At the MS2 level, ordered MgTe₀.₅Se₀.₅ (space group No. 26) shows a mixing energy relative to MgTe and MgSe in the P63mc structure of 13.11 meV/atom.